Task: estimate the SevenNet-0 (machine-learned potential) result for tetragonal NbVMn2 (P4/mmm, No. 123).
Answer: lowest zone-center optical phonon frequency (negative if imaginary) 80.34 cm^-1

Q: What does GGA-PBEsol give for tetragonal Ga2AlNP2 (I-4m2, No. 119)?
A: The lowest zone-center optical phonon frequency (negative if imaginary) is 107.0 cm^-1.

Task: estimate the PET-OMAD-S (machine-learned potential) result for monoclinic Al6PAs5 (Cm, No. 8).
Answer: lowest zone-center optical phonon frequency (negative if imaginary) 69.04 cm^-1

Q: What does GGA-PBEsol give for hexagonal CsRbY2Se4 (P-6m2, No. 187)?
A: The lowest zone-center optical phonon frequency (negative if imaginary) is 36.76 cm^-1.

Q: What does PET-OMAD-S (machine-learned potential) give for cubic MgSc2Zn (Fm-3m, No. 225)?
A: The lowest zone-center optical phonon frequency (negative if imaginary) is 127.7 cm^-1.

Task: estimate the GGA-PBEsol result for tetragonal Mg3Ge2 (P4_32_12, No. 96).
Answer: lowest zone-center optical phonon frequency (negative if imaginary) 49.71 cm^-1

Q: What does PET-OMat-S+D3(BJ) (machine-learned potential) give for TiSi2C3 (Imm2)?
A: The lowest zone-center optical phonon frequency (negative if imaginary) is 201.5 cm^-1.

Q: What does GGA-PBEsol give for VNi2Ga (P4/mmm)?
A: The lowest zone-center optical phonon frequency (negative if imaginary) is 152.7 cm^-1.

Task: estimate the GGA-PBEsol result for tetragonal CaLaZn (I4mm, No. 107).
Answer: lowest zone-center optical phonon frequency (negative if imaginary) 102.4 cm^-1

Q: What does MACE-MPA-0 (machine-learned potential) give for tetragonal VCr8 (I4/mmm, No. 139)?
A: The lowest zone-center optical phonon frequency (negative if imaginary) is 168.5 cm^-1.

Q: What does SevenNet-l3i5 (machine-learned potential) give for tetragonal Mg4ZrAg5 (P4/mmm, No. 123)?
A: The lowest zone-center optical phonon frequency (negative if imaginary) is 41.12 cm^-1.

Task: estimate the SevenNet-l3i5 (machine-learned potential) result for Nb2CoAl3 (P63/mmc).
Answer: lowest zone-center optical phonon frequency (negative if imaginary) 96.36 cm^-1

Task: estimate the MACE-MPA-0 (machine-learned potential) result for tetragonal Rb2NiBr4Cl2 (I4/mmm, No. 139).
Answer: lowest zone-center optical phonon frequency (negative if imaginary) 35.72 cm^-1

Q: What does GGA-PBEsol give for tetragonal RhPdZnGa (P4mm, No. 99)?
A: The lowest zone-center optical phonon frequency (negative if imaginary) is 111.2 cm^-1.

Task: estimate the PET-OMat-S (machine-learned potential) result for monoclinic Cd3SSeTe (Cc, No. 9).
Answer: lowest zone-center optical phonon frequency (negative if imaginary) 32.89 cm^-1

Q: What does GGA-PBEsol give for Cu2HfSSe2 (C2/m)?
A: The lowest zone-center optical phonon frequency (negative if imaginary) is 40.50 cm^-1.

Q: What does r²SCAN give for monoclinic SrTeF6 (C2/m, No. 12)?
A: The lowest zone-center optical phonon frequency (negative if imaginary) is -25.22 cm^-1.

Task: estimate the MACE-MPA-0 (machine-learned potential) result for trigonal In2Ga2AsSb3 (P3m1, No. 156).
Answer: lowest zone-center optical phonon frequency (negative if imaginary) 31.82 cm^-1

Q: What does PET-OMAD-S (machine-learned potential) give for YSc4 (I4/m)?
A: The lowest zone-center optical phonon frequency (negative if imaginary) is 121.2 cm^-1.

Task: estimate the PET-OMat-S (machine-learned potential) result for tetragonal NbW3Mo2 (P4/mmm, No. 123).
Answer: lowest zone-center optical phonon frequency (negative if imaginary) 93.38 cm^-1

Task: estimate the MACE-MPA-0 (machine-learned potential) result for hexagonal Y2Pd6Sb3 (P-62m, No. 189).
Answer: lowest zone-center optical phonon frequency (negative if imaginary) 50.58 cm^-1

Task: estimate the GGA-PBEsol result for tetragonal YPt5Al2 (I4/mmm, No. 139).
Answer: lowest zone-center optical phonon frequency (negative if imaginary) 75.60 cm^-1

Task: estimate the GGA-PBEsol result for tetragonal ScMnGe (P4/nmm, No. 129).
Answer: lowest zone-center optical phonon frequency (negative if imaginary) 126.5 cm^-1

Q: What does GGA-PBEsol give for orthorhombic Ti2TaSi6 (C222, No. 21)?
A: The lowest zone-center optical phonon frequency (negative if imaginary) is 116.7 cm^-1.